Simulation summary

Crystal & Space group & Case & Theory & Heat of solution of Mn on Ti's site [eV] & Heat of solution of Mn on Ti's site at saturation [eV] & Change of volume by one atom of Mn on Ti's site [Å³] & Binding energy of Mn on Ti's site with a vacancy [eV] \\
\hline
rock-salt TiN & Fm-3m & dilute Mn solute & r2SCAN meta-GGA & 0.04 & 0.32 & 1.1 & -0.10 \\